First-principles data

Within DFT-r2SCAN, a Ni atom occupying an Au lattice site (NiAu) (site 2 of 3) in Ba2Au4Ga3Sn (C222, no. 21) (1 in 12) is found to have a substitution energy E_sub of 0.80 eV.

A P atom occupying a N lattice site (PN) (next to 6 Nb) in ZrNb3N4 (P-6m2, no. 187) (1 in 16) was studied in r²SCAN+SOC, where its substitution energy E_sub equals 3.35 eV.

A Ni atom occupying a Cu lattice site (NiCu) (site 2 of 3) in eta2-AlCu (C2/m, no. 12) (1 in 15) was studied in DFT-r2SCAN, where its substitution energy E_sub equals -0.87 eV.

Within MS0, a Cu atom occupying a Zn lattice site (CuZn) (site 1 of 3) in MgZnSSe (Cm, no. 8) (1 in 9) (remark: doubtful: it includes the strain energy of another functional's geometry) is found to have a substitution energy E_sub of 1.74 eV.